Relaxed structures from a DFT study of the reaction MoOCl4* → MoCl4* + O* on Mo(110) precovered with 5.3 CO per nm²

They can include metastable forms and reference structures, such as a clean host or a free molecule. Learned potentials proposed many of the starting structures, and made any amorphous part.

A slab (C6Mo64O6), relaxed in rev-vdW-DF2 with the first 32 atoms held:
76
Lattice="10.9074 0 0 -3.6358 10.2836 0 0 0 25" pbc="T T F"
Mo 0 0 6
Mo 2.727 0 6
Mo 5.454 0 6
Mo 8.181 0 6
Mo -0.909 2.571 6
Mo 1.818 2.571 6
Mo 4.545 2.571 6
Mo 7.272 2.571 6
Mo -1.818 5.142 6
Mo 0.909 5.142 6
Mo 3.636 5.142 6
Mo 6.363 5.142 6
Mo -2.727 7.713 6
Mo 0 7.713 6
Mo 2.727 7.713 6
Mo 5.454 7.713 6
Mo 0.909 1.285 8.226
Mo 3.636 1.285 8.226
Mo 6.363 1.285 8.226
Mo 9.089 1.285 8.226
Mo 0 3.856 8.226
Mo 2.727 3.856 8.226
Mo 5.454 3.856 8.226
Mo 8.181 3.856 8.226
Mo -0.909 6.427 8.226
Mo 1.818 6.427 8.226
Mo 4.545 6.427 8.226
Mo 7.272 6.427 8.226
Mo -1.818 8.998 8.226
Mo 0.909 8.998 8.226
Mo 3.636 8.998 8.226
Mo 6.363 8.998 8.226
Mo 5.482 0.017 10.427
Mo 10.904 0.001 10.44
Mo 9.09 5.122 10.442
Mo 0.889 5.162 10.442
Mo 2.714 7.728 10.438
Mo 2.727 0.005 10.486
Mo 8.201 0.013 10.458
Mo 1.812 2.592 10.466
Mo 4.549 2.569 10.463
Mo 7.273 2.573 10.459
Mo 9.99 2.551 10.459
Mo 3.623 5.15 10.488
Mo 6.367 5.136 10.465
Mo -2.72 7.706 10.486
Mo 0.009 7.71 10.455
Mo 5.435 7.71 10.465
Mo 3.661 1.274 12.611
Mo 6.338 1.277 12.612
Mo 9.062 1.3 12.605
Mo 5.478 3.837 12.597
Mo 8.15 3.849 12.622
Mo 2.744 3.857 12.593
Mo 4.557 6.401 12.6
Mo 7.281 6.399 12.607
Mo -1.8 8.999 12.595
Mo 0.898 1.305 12.689
Mo -0.066 3.867 12.669
Mo -0.931 6.397 12.715
Mo 1.827 6.436 12.689
Mo 0.876 8.966 12.704
Mo 3.612 9.04 12.675
Mo 6.349 9 12.684
C 0.074 7.796 14.122
C 2.731 5.693 14.336
C 1.869 0.719 14.362
C 7.218 8.29 14.367
C 0.317 3.408 14.617
C 4.155 8.654 14.599
O -0.563 7.016 14.854
O 2.299 0.486 15.43
O 3.135 5.341 15.385
O 7.568 7.974 15.442
O 4.335 8.447 15.727
O 0.49 3.273 15.756
